Calculated properties

ZrAs2 (space group I4/mcm), (101) surface by r2SCAN -> surface energy σ 1.20 J/m2
(C3AsN3BrF7)(C3AsN3F8)3 (space group P1, no. 1), (101) surface by r²SCAN+rVV10 -> surface energy σ 0.11 J/m2
Ba3Sr3In2Ir2O12 (space group R32, no. 155), (10-11) surface by r2SCAN (remark: may be polar) -> surface energy σ 1.22 J/m2
AgCd3O4 (space group Pm-3m, no. 221), (310) surface by r2SCAN -> surface energy σ 0.95 J/m2